GGA-PBEsol gives Mg3ZnS2SeTe (Pm) a bulk modulus of 52 GPa.
PET-MAD-S 1.6 (machine-learned potential) gives Pd8Al (I4/mmm) a bulk modulus of 171 GPa.
HSE predicts that InAl4Sb2P3 (Cm) has a bulk modulus of 70 GPa.
PET-OMat-S (machine-learned potential) gives the Sr-Ni-In compound SrNi2In2 (I4/mmm) a bulk modulus of 67 GPa.
PET-OMat-S (machine-learned potential) predicts that the Sr-Mg-Pt-Zn compound SrMg2PtZn (I4mm) has a bulk modulus of 46 GPa.
GGA-PBEsol predicts that the lithium sodium indium iodide Li2NaInI4 (P2/m) has a bulk modulus of 20 GPa.
GGA-PBEsol gives YCu2Al3 (P6/mmm) a bulk modulus of 107 GPa.
MACE-MPA-0 (machine-learned potential) gives the barium strontium bismuth oxide BaSr3Bi2O (Immm) a bulk modulus of 37 GPa.
GGA-PBEsol gives the Y-Pd-Ag compound Y2PdAg (P4/mmm) a bulk modulus of 86 GPa.
GGA-PBEsol predicts that the Hf-Zn compound Hf3Zn (Pm-3m) has a bulk modulus of 113 GPa.
PET-MAD-S 1.6 (machine-learned potential) gives the Sr-Mg-La-In compound SrMgLaIn (P4mm) a bulk modulus of 32 GPa.
SevenNet-l3i5 (machine-learned potential) gives AlAsS3Se (P1) a bulk modulus of 11 GPa.
PET-OMat-S+D3(BJ) (machine-learned potential) predicts that CdGa4P4Se (R3m) has a bulk modulus of 74 GPa.
GGA-PBEsol predicts that MgCdZnTeSe2 (C2) has a bulk modulus of 49 GPa.
GGA-PBEsol predicts that the Ti-Hf-Au compound TiHfAu (P-3m1) has a bulk modulus of 139 GPa.
GGA-PBEsol gives La2In3Sn (Cm) a bulk modulus of 60 GPa.
r²SCAN gives BeCdSSe (Pmm2) a bulk modulus of 70 GPa.
HSE06+D3(BJ) predicts that AgHSe (Aem2) (remark: doubtful: it relaxed to a cell whose proportions differ from the given one's by over 8%) has a bulk modulus of 18 GPa.
GGA-PBEsol gives the cadmium mercury zinc sulfide CdHgZn4S6 (P3m1) a bulk modulus of 70 GPa.
GGA-PBEsol predicts that the La-Rh-Pd compound La2RhPd (P4/mmm) has a bulk modulus of 86 GPa.
PET-MAD-S 1.6 (machine-learned potential) gives the barium indium aluminum telluride BaInAlTe4 (P4/nbm) a bulk modulus of 22 GPa.
GGA-PBEsol gives GaAl2PN2 (P3m1) a bulk modulus of 130 GPa.
GGA-PBEsol gives Ir7Al (Fm-3m) a bulk modulus of 351 GPa.
BEEF-vdW predicts that Ta3Zn (Pm-3n) has a bulk modulus of 176 GPa.